Computed values

compound	case	functional	remark	result
isolated neutral Rb–Mo diatomic system	lowest-energy spin-unrestricted solution found	scalar-relativistic Hartree-Fock	unlike r2SCAN's	net number of unpaired spins (1 Å apart) 1; net number of unpaired spins (1.5 Å apart) 5; net number of unpaired spins (1.6 Å apart) 5; net number of unpaired spins (1.8 Å apart) 5
an isolated pair of neutral Cr and Se atoms	lowest electronic state found, spin-unrestricted	scalar-relativistic ωB97M-V	unlike r2SCAN's	net number of unpaired spins (0.7 Å apart) 0.00; net number of unpaired spins (1 Å apart) 2; net number of unpaired spins (1.5 Å apart) 2; net number of unpaired spins (1.6 Å apart) 2
isolated neutral He–Ti diatomic system	lowest-energy spin-unrestricted solution found	scalar-relativistic ωB97M-V	unlike r2SCAN's	net number of unpaired spins (2.4 Å apart) 2
Ag–Ag pair (neutral atoms, isolated)	lowest-energy spin-unrestricted solution found	scalar-relativistic r2SCAN	-	net number of unpaired spins (1.4 Å apart) 0.00; net number of unpaired spins (1.5 Å apart) 0.00; net number of unpaired spins (1.6 Å apart) 0.00; net number of unpaired spins (1.8 Å apart) 0.00; net number of unpaired spins (2 Å apart) 0.00; net number of unpaired spins (2.2 Å apart) 0.00
isolated neutral Fe–Lu diatomic system	lowest-energy spin-unrestricted solution found	scalar-relativistic PBE0	unlike r2SCAN's	net number of unpaired spins (2 Å apart) 3
an isolated pair of neutral Cl and Bi atoms	lowest electronic state found, spin-unrestricted	scalar-relativistic r2SCAN	spin-contaminated, so the true ground state's may differ	net number of unpaired spins (0.6 Å apart) 2
isolated neutral Si–K diatomic system	lowest-energy spin-unrestricted solution found	scalar-relativistic r2SCAN	-	net number of unpaired spins (0.45 Å apart) 1; net number of unpaired spins (0.5 Å apart) 1; net number of unpaired spins (0.6 Å apart) 1; net number of unpaired spins (0.7 Å apart) 1; net number of unpaired spins (0.8 Å apart) 3; net number of unpaired spins (0.9 Å apart) 3
isolated neutral Al–Au diatomic system	lowest-energy spin-unrestricted solution found	scalar-relativistic ωB97M-V	unlike r2SCAN's	net number of unpaired spins (0.6 Å apart) 0.00; net number of unpaired spins (0.7 Å apart) 0.00; net number of unpaired spins (1.2 Å apart) 0.00